DFT results

According to r2SCAN0, SrAl4O7 (strontium dialuminate) (C2/c, monoclinic) has a calculated E_g of 6.7 eV. In experiments on SrAl4O7 (C2/c), the optical gap is 5.11 eV (powder, doped with 15% Dy3+, combustion synthesis, UV absorption).
According to r2SCAN+rVV10, Bi2Sn2Se5 (P-3m1) has an average volume per atom of 28 Å3/atom.